Computed values

Q: What does harmonic transition-state theory on optB88-vdW//rev-vdW-DF2 give for the breakup of surface-bound CHC into adsorbed CH and a C adatom on the (0001) face of ruthenium already carrying 3.9 oxygen atoms per square nanometer (1.02 nm² cell) (remark: the same calculation in rev-vdW-DF2 missed its lab check on clean surfaces' barriers)?
A: The decadic logarithm of the forward rate coefficient in s⁻¹ at 200 °C is 0.1, the decadic logarithm of the forward rate coefficient in s⁻¹ at 300 °C is 2.3, the decadic logarithm of the forward rate coefficient in s⁻¹ at 400 °C is 3.9 and the common logarithm of the rate constant of the back reaction in s⁻¹ per site, at 300 °C and unit coverages is 4.8.